Computed values

crystal; case; theory; remark; log10 of the net turnover frequency in s⁻¹ at 250 °C, neglecting competing reactions; log10 of the net turnover frequency in s⁻¹ at 400 °C, neglecting competing reactions; log10 of the net turnover frequency in s⁻¹ at 550 °C, neglecting competing reactions
amorphous SiO2 surface bearing 4.1 OH groups per nm²; "reaction O-[C6H15Si]* + MoO2Cl2 → O-MoOCl2(O[C6H15Si])* at a full inhibitor layer of butyl(dimethylamino)dimethylsilane (bound by SiMe2(nBu)(NMe2) + H* → SiC6H15* + C2H7N; 2.1 per nm²), 10 Pa gas pressure, 1.45 nm² cell"; transition-state theory on optB88-vdW//r²SCAN+rVV10; "not checked against measurements; one patch of a glass that a learned potential made; the product can fall back, so it assumes a further step that takes 1 s; the slab has a lower form; with estimated vibrations"; -12.9; -10.1; -9.8